Task: estimate the rev-vdW-DF2 result for GaBNSb in P3m1 (constrained to the AlBNSb lattice).
Answer: density of states within about 0.4 eV of the Fermi energy 0.153 states/eV per atom

Task: estimate the PBEsol result for Ni4S in I-42m (on the lattice of Pd4S).
Answer: density of states within about 0.4 eV of the Fermi energy 1.533 states/eV per atom, near-E$_F$ spin polarization -47.31 % and largest single-site spin moment (m$_{max}$) 0.423 μB

Task: estimate the PBEsol result for VGaSe$_4$ in P-1.
Answer: density of states within about 0.4 eV of the Fermi energy 0.485 states/eV per atom, largest single-site spin moment (m$_{max}$) 0.040 μB, energy relative to the Pnc2 ordering -16.82 meV atom⁻¹ and near-E$_F$ spin polarization 2.41 %

Task: estimate the SOGGA result for Fe$_{14}$MnSi in Cmmm (uniaxial [100] strain of +1.5%).
Answer: density of states within about 0.4 eV of the Fermi energy 1.013 states/eV per atom, near-E$_F$ spin polarization 27.13 % and largest single-site spin moment (m$_{max}$) 2.271 μB

Task: estimate the r2SCAN result for MoFeIrGe in R3m.
Answer: density of states within about 0.4 eV of the Fermi energy 0.554 states/eV per atom and largest single-site spin moment (m$_{max}$) 2.924 μB

Task: estimate the optPBE-vdW result for NiRhVTa$_5$ in P1.
Answer: density of states within about 0.4 eV of the Fermi energy 0.890 states/eV per atom

Q: What does rMS-RPBEl give for NiVSi in Pnma (-3% (010) biaxial strain, out-of-plane dimension fixed)?
A: The density of states within about 0.4 eV of the Fermi energy is 0.710 states/eV per atom.

Q: What does PBEsol give for Ag$_4$AuPdLa$_2$ in P1 (P1 ordering, 33% unlike pairs)?
A: The density of states within about 0.4 eV of the Fermi energy is 0.371 states/eV per atom and the energy relative to the C2 ordering is 2.796 meV atom⁻¹.

Q: What does HSE03 give for TiMnIrRu in F-43m?
A: The density of states within about 0.4 eV of the Fermi energy is 0.533 states/eV per atom, the near-E$_F$ spin polarization is 63.78 % and the largest single-site spin moment (m$_{max}$) is 4.119 μB.

Task: estimate the r2SCAN result for CoPtFeMn in Imm2 (uniaxial [100] strain of -3.6%).
Answer: density of states within about 0.4 eV of the Fermi energy 0.922 states/eV per atom and largest single-site spin moment (m$_{max}$) 3.362 μB

Task: estimate the HSE06 result for Nb$_3$ZrSe$_8$ in R-3m (under biaxial strain of +2.4% in the (0001) plane).
Answer: density of states within about 0.4 eV of the Fermi energy 0.402 states/eV per atom

Task: estimate the r2SCAN result for Mn3NbZn8 in P3m1 (at 5 GPa).
Answer: density of states within about 0.4 eV of the Fermi energy 0.441 states/eV per atom, near-E$_F$ spin polarization -21.04 % and largest single-site spin moment (m$_{max}$) 3.955 μB